formula, symmetry, method, absorptive part of the interband relative permittivity at 0.5 eV, absorptive part of the interband relative permittivity at 0.75 eV, absorptive part of the interband relative permittivity at 1 eV, absorptive part of the interband relative permittivity at 1.25 eV, absorptive part of the interband relative permittivity at 1.5 eV, absorptive part of the interband relative permittivity at 2 eV
Zr6MoRh, I4/mmm, r²SCAN, 117, 66, 43, 26, 25, 26